{"formula": "Pd3Ag2Sb", "sg": "Cmmm", "xc": "OFR2", "N(E) within ~0.2 eV of EF [states/eV per atom]": 0.436}
{"formula": "MgPd5Al4", "sg": "P4/mmm, no. 123", "case": "-3% biaxial strain parallel to (100), zero out-of-plane strain", "xc": "OFR2", "N(E) within ~0.2 eV of EF [states/eV per atom]": 0.326, "mean in-plane normal stress in the tension-positive convention [GPa]": -11.09}
{"formula": "Y2Pt6Al", "sg": "C2/m, no. 12", "case": "-0.75% (001) biaxial strain", "xc": "LDA", "N(E) within ~0.2 eV of EF [states/eV per atom]": 0.443}
{"formula": "Nb3MoRu2", "sg": "P4/mmm, no. 123", "xc": "LDA", "remark": "doubtful", "N(E) within ~0.2 eV of EF [states/eV per atom]": 0.798}